{"compound": "monoclinic Nb3VO10", "space_group": "Pm, no. 6", "method": "r2SCAN+D3(BJ)", "mean distance from V to its 5 nearest neighbours [Å]": 1.849, "mean distance from Nb to its 5 nearest neighbours [Å]": 1.961}